{"formula": "bixbyite In2O3", "sg": "Ia-3", "case": "Zn on In's site, C2-symmetric In site, neutral, 1 unpaired electron", "xc": "PBEsol (partly with r2SCAN force constants) + T-matrix and Boltzmann transport", "remark": "the same calculation in r2SCAN missed its lab check; leaves out scattering by the defect's spin or reorientation; the change in the bonds probably reaches beyond the atoms calculated; sensitive to a small gap between the defect's levels", "threshold defect concentration (lowering the lattice thermal conductivity at 300 K by 10%) [cm⁻³]": 1.4e+20}
{"formula": "4H-SiC", "sg": "P63mc", "case": "Ca on C's site, 4H polytype, hexagonal (h) C site, charge +3, 1 unpaired electron, Ca relaxed off the site, no free-carrier scattering, averaged over directions", "xc": "HSE06 (partly with r2SCAN force constants) + T-matrix and Boltzmann transport", "remark": "the same calculation in r2SCAN missed its lab check on dopants that give free carriers; the defect's scattering is probably a little low; leaves out scattering by the defect's spin or reorientation; may not be converged in the phonon mesh; rough, as its electronic state depends on the k-points", "threshold defect concentration (lowering the lattice thermal conductivity at 300 K by 10%) [cm⁻³]": 1.7e+18, "threshold defect concentration (lowering the lattice thermal conductivity at 300 K by 50%) [cm⁻³]": 2.4e+19}
{"formula": "indium gallium zinc oxide", "sg": "R3m", "case": "gallium monovacancy (V_Ga), ordered host, defect charge -3, carrier scattering of phonons omitted, direction-averaged", "xc": "r2SCAN + T-matrix and Boltzmann transport", "remark": "this method missed its lab check on dopants that give free carriers; the defect's scattering is probably a little low; the real, disordered material conducts heat much less well; a lower structure may have been missed; this charge state may not be the stable one", "threshold defect concentration (lowering the lattice thermal conductivity at 300 K by 50%) [cm⁻³]": 2.9e+20}
{"formula": "gallium antimonide", "case": "Co_Ga center, charge state -1, 3 unpaired electrons, free-carrier scattering neglected", "xc": "PBEsol (partly with r2SCAN force constants) + T-matrix and Boltzmann transport", "remark": "the same calculation in r2SCAN missed its lab check on dopants that give free carriers; the defect's scattering is probably a little low; leaves out scattering by the defect's spin or reorientation; the host's gap nearly or wholly closes in this functional", "threshold defect concentration (lowering the lattice thermal conductivity at 300 K by 10%) [cm⁻³]": 3.8e+19, "threshold defect concentration (lowering the lattice thermal conductivity at 300 K by 50%) [cm⁻³]": 6.5e+20}
{"formula": "silicon", "case": "Mn_Si center, charge state +1, 2 unpaired electrons, free-carrier scattering neglected", "xc": "HSE06 (partly with r2SCAN force constants) + T-matrix and Boltzmann transport", "remark": "the same calculation in r2SCAN missed its lab check on dopants that give free carriers; leaves out scattering by the defect's spin or reorientation; from a small supercell, whose images affect the defect strongly", "threshold defect concentration (lowering the lattice thermal conductivity at 300 K by 10%) [cm⁻³]": 3.6e+18, "threshold defect concentration (lowering the lattice thermal conductivity at 300 K by 50%) [cm⁻³]": 7e+19}
{"formula": "beta-gallium oxide", "case": "Nb_Ga center, octahedral Ga site, charge state +1, 1 unpaired electron, no free-carrier scattering, direction-averaged", "xc": "PBEsol (partly with r2SCAN force constants) + T-matrix and Boltzmann transport", "remark": "the same calculation in r2SCAN missed its lab check on dopants that give free carriers; the defect's scattering is probably a little low; leaves out scattering by the defect's spin or reorientation", "threshold defect concentration (lowering the lattice thermal conductivity at 300 K by 10%) [cm⁻³]": 1.2e+20}
{"formula": "cubic boron arsenide", "case": "Ni_B center, q = +1, without phonon-carrier scattering", "xc": "PBEsol (partly with r2SCAN force constants) + T-matrix and Boltzmann transport", "remark": "the same calculation in r2SCAN missed its lab check on dopants that give free carriers; rough, as its electronic state depends on the k-points; the force constants are rough; sensitive to a small gap between the defect's levels", "threshold defect concentration (lowering the lattice thermal conductivity at 300 K by 10%) [cm⁻³]": 3.9e+17, "threshold defect concentration (lowering the lattice thermal conductivity at 300 K by 50%) [cm⁻³]": 4.1e+18}
{"formula": "gallium arsenide", "case": "Cr_Ga center, neutral charge state, spin magnetic moment 3 μB", "xc": "PBEsol (partly with r2SCAN force constants) + T-matrix and Boltzmann transport", "remark": "the same calculation in r2SCAN missed its lab check; leaves out scattering by the defect's spin or reorientation; rough, as its electronic state depends on the k-points", "threshold defect concentration (lowering the lattice thermal conductivity at 300 K by 10%) [cm⁻³]": 1.7e+18, "threshold defect concentration (lowering the lattice thermal conductivity at 300 K by 50%) [cm⁻³]": 5.5e+19}
{"formula": "zinc telluride", "case": "Sn_Zn center, neutral charge state, relaxed off-site Sn, interstitial-vacancy-like configuration", "xc": "r2SCAN + T-matrix and Boltzmann transport", "remark": "this method missed its lab check", "threshold defect concentration (lowering the lattice thermal conductivity at 300 K by 10%) [cm⁻³]": 5.8e+18, "threshold defect concentration (lowering the lattice thermal conductivity at 300 K by 50%) [cm⁻³]": 7.8e+19}
{"formula": "BN", "sg": "F-43m", "case": "interstitial Fe, charge -1, 1 unpaired electron, no free-carrier scattering", "xc": "HSE06 (partly with r2SCAN force constants) + T-matrix and Boltzmann transport", "remark": "the same calculation in r2SCAN missed its lab check on dopants that give free carriers; the defect's scattering is probably a little low; leaves out scattering by the defect's spin or reorientation; may not be converged in the phonon mesh; from a small supercell, whose images affect the defect strongly", "threshold defect concentration (lowering the lattice thermal conductivity at 300 K by 10%) [cm⁻³]": 1.9e+18, "threshold defect concentration (lowering the lattice thermal conductivity at 300 K by 50%) [cm⁻³]": 2.7e+19}
{"formula": "wurtzite InN", "sg": "P63mc", "case": "C on In's site, charge +1, C relaxed off the site, no free-carrier scattering, averaged over directions", "xc": "r2SCAN + T-matrix and Boltzmann transport", "remark": "this method missed its lab check on dopants that give free carriers; the defect's scattering is probably a little low", "threshold defect concentration (lowering the lattice thermal conductivity at 300 K by 10%) [cm⁻³]": 1.3e+18, "threshold defect concentration (lowering the lattice thermal conductivity at 300 K by 50%) [cm⁻³]": 1.8e+19}
{"formula": "indium phosphide", "case": "Ni_i center, q = +1, S = 1/2, no scattering by free electrons or holes", "xc": "PBEsol (partly with r2SCAN force constants) + T-matrix and Boltzmann transport", "remark": "the same calculation in r2SCAN missed its lab check on dopants that give free carriers; the defect's scattering is probably a little low; leaves out scattering by the defect's spin or reorientation; from a small supercell, whose images affect the defect strongly; sensitive to a small gap between the defect's levels", "threshold defect concentration (lowering the lattice thermal conductivity at 300 K by 10%) [cm⁻³]": 2.6e+18, "threshold defect concentration (lowering the lattice thermal conductivity at 300 K by 50%) [cm⁻³]": 4.6e+19}